DFT results

According to r²SCAN, monoclinic Y6MgZn3Ga2 in Cm has a N(E) within ~0.4 eV of E_F of 0.656 states/eV per atom, a VRH shear modulus G of 37.62 GPa, a modulus of elasticity (Hill average) of 94.20 GPa, a formation energy referenced to the P-3m1 phases of Y3Zn2Ga and Y3Mg2Ga of -5.487 meV atom⁻¹, a Hill-averaged Poisson ratio of 0.252 and a polycrystalline P-wave velocity of 4.625 km s⁻¹.
According to r²SCAN, tetragonal EuCd11 in I4_1/amd has a N(E) within ~0.4 eV of E_F of 0.495 states/eV per atom, a spin polarisation in the vicinity of the Fermi level of 54.66 % and a largest local spin magnetic moment μ_spin of 6.571 μB.
According to vdW-DF-cx, a neutral gold-on-yttrium antisite (Au_{Y}) in tetragonal YAuBi2 in P4/mmm (32 atoms per supercell) has a N(E) within ~0.4 eV of E_F of 0.495 states/eV per atom.
At the MS1 level, a gold substitutional on indium (Au_{In}) in Bi2Te3-type In2Te3 (dopant: Au, 7.14%) shows a N(E) within ~0.4 eV of E_F of 0.371 states/eV per atom.
According to GGA-PBEsol, a neutral Au-on-Zn antisite in La8AuZn2 in P-1 (33-atom cell) has a N(E) within ~0.4 eV of E_F of 1.134 states/eV per atom.
At the GGA-PBEsol level, α-Ti2O3 shows a N(E) within ~0.4 eV of E_F of 0.582 states/eV per atom.
According to TM, Sb substituting for W (site 1 of 2) in SnW2MoS8 in Pmm2 (1 in 4) has a N(E) within ~0.4 eV of E_F of 0.300 states/eV per atom.
At the LAK level, Pb substituting for Al (next to 6 Al and 6 Co) in Co2Al5 in P63/mmc (1 in 20) shows a N(E) within ~0.4 eV of E_F of 0.288 states/eV per atom.
At the r²SCAN level, Pb substituting for Ti in L12 TiAl3 in Pm-3m (12.5% Pb) shows a N(E) within ~0.4 eV of E_F of 0.523 states/eV per atom.
According to r²SCAN, a cadmium substitutional on aluminum (Cd_{Al}) in hexagonal YPt2Al3 in P6/mmm (substituted fraction x = 1/18) has a N(E) within ~0.4 eV of E_F of 0.375 states/eV per atom.
According to r²SCAN, a gallium substitutional on arsenic (Ga_{As}) in hexagonal Ba2Au2SnAs in P-6m2 (substituted fraction x = 1/4) has a N(E) within ~0.4 eV of E_F of 0.551 states/eV per atom.
At the HSE level, a zirconium substitutional on niobium (Zr_{Nb}) (site 3 of 3) in monoclinic Nb3WV2C6 in Pm (substituted fraction x = 1/6) shows a N(E) within ~0.4 eV of E_F of 0.290 states/eV per atom.